DFT results

KRuO3 (P21/c) by r²SCAN -> largest local magnetic moment (spin contribution) 0.493 μ_B
rhombohedral ScZr3Co8 (R3m, no. 160) by MACE-MPA-0 (machine-learned potential) -> VRH shear modulus G 45.68 GPa, E_Hill 125.1 GPa, C11 225.1 GPa, C12 129.9 GPa, C13 123.3 GPa, C33 231.5 GPa